We ran r²SCAN+rVV10 on Al2 F4 Se1 (Fmmm, #69) and found that its total magnetic moment per atom is 0.00 μB/atom.

We ran r2SCAN on cubic In$_2$O$_3$ and found that its total magnetic moment per atom is 0.00 μB/atom.

We ran r2SCAN on Mn2 Rh1 Ru2 Sn1 (P-3m1, #164) and found that its total magnetic moment per atom is 0.00 μB/atom.

When Mg6As (P4/mmm) is calculated with r2SCAN, the total magnetic moment per atom is 0.00 μB/atom.

When Fe1 K4 Te3 (Cc, #9) is calculated with r2SCAN (remark: the magnetic order is undecided), the total magnetic moment per atom is 0.10 μB/atom.

We ran r2SCAN on C1 Ca1 F1 Sb1 (Pm, #6) and found that its total magnetic moment per atom is 0.00 μB/atom.

We ran r2SCAN on Ag3 Cu1 Hf2 O6 (P6$_3$, #173) and found that its total magnetic moment per atom is 0.00 μB/atom.

When Au1 In1 O5 Pb1 (P3m1, #156) is calculated with r²SCAN+rVV10, the total magnetic moment per atom is 0.00 μB/atom.

When Ga1 Si2 V1 (P-1, #2) is calculated with r2SCAN (remark: the magnetic order is undecided), the total magnetic moment per atom is 0.01 μB/atom.

We ran r2SCAN on WN (Pm-3m) and found that its total magnetic moment per atom is 0.00 μB/atom.

We ran r²SCAN+U on As1 Ni1 O5 V1 (C2/c, #15) (remark: the magnetic order is undecided) and found that its total magnetic moment per atom is 0.50 μB/atom.

When LuRhO3 (Pnma) is calculated with r2SCAN, the total magnetic moment per atom is 0.00 μB/atom.

We ran r2SCAN on O2 Sr3 (P4/nmm, #129) (remark: the magnetic order is undecided) and found that its total magnetic moment per atom is 0.02 μB/atom.

We ran r2SCAN on As2 Mn1 O6 (P-31m, #162) and found that its total magnetic moment per atom is 0.00 μB/atom.

When C2 Cr2 Ge1 Mn4 Si1 (I-42m, #121) is calculated with r2SCAN, the total magnetic moment per atom is 0.00 μB/atom.

When B1 N1 (Pbam, #55) is calculated with HSE06+D3, the total magnetic moment per atom is 0.00 μB/atom.